Q: What does PBE give for ZrCr2H in C2/m?
A: The compression modulus is 171 GPa.

Task: estimate the PBE result for monoclinic Sm4N2S3 in C2/m.
Answer: E_form -1.9 eV per atom

Task: estimate the r²SCAN result for LuSc2Hf6 in P63/mmc.
Answer: mass density 10.52 g cm⁻³, decomposition energy ΔE_d (compound minus competing phases) 27 meV atom⁻¹, E_coh 5.60 eV per atom and Fermi-level density of states 0.87 per eV per atom

Q: What does r²SCAN give for MgIrSn4 in I4/mcm?
A: The magnetization M is 0.0 μB/atom.

Q: What does r²SCAN give for Th3Zr2Pt5Sn5 in C2?
A: The V/N is 24 Å³ per atom.

Task: estimate the r²SCAN result for NaGdSe2 in R-3m.
Answer: V/N 26 Å³ per atom

Q: What does r2SCAN+rVV10 give for monoclinic Ba(OH)2·2H2O in Cm?
A: The magnetization M is 0.0 μB/atom.

Q: What does PBE give for trigonal Zr2CH2 in P-3m1?
A: The V/N is 11 Å³ per atom.

Q: What does r²SCAN give for monoclinic NaLu5C2O4 in C2/m?
A: The magnetization M is 0.0 μB/atom.

Q: What does r²SCAN give for BaPtAs in P-6m2?
A: The E_form is -1.1 eV per atom.

Task: estimate the PBE result for orthorhombic LiTl2TaS4 in Ama2.
Answer: mass density 5.59 g cm⁻³ and E_coh 4.09 eV per atom

Q: What does r²SCAN give for β-lithium aluminum oxide?
A: The magnetization M is 0.0 μB/atom.